{"formula": "AlAs2In2N", "sg": "P3m1", "case": "(11-20)-oriented surface, film thickness 7.9 Å", "xc": "SG4", "ionization potential [eV]": 5.0}